At the r2SCAN+U+rVV10 level, ZnFe2Cl8 in C2/m, monoclinic shows a Zn 3d orbital occupancy per atom of 10, a VBM-referenced center of mass of the occupied Zn 3d partial DOS of -5.12 eV, a Fe 3d orbital occupancy per atom of 5.8, a VBM-referenced center of mass of the occupied Fe 3d partial DOS of -5.23 eV, a Cl 3p orbital occupancy per atom of 5.5 and a VBM-referenced center of mass of the occupied Cl 3p partial DOS of -1.54 eV. According to r2SCAN+rVV10, Ga3PTe3 in Cm, monoclinic has a Ga 4s orbital occupancy per atom of 1.1, a VBM-referenced center of mass of the occupied Ga 4s partial DOS of -7.95 eV, a Ga 4p orbital occupancy per atom of 1.9, a P 3p orbital occupancy per atom of 3.7, a VBM-referenced center of mass of the occupied P 3p partial DOS of -4.34 eV and a Te 5s orbital occupancy per atom of 1.7.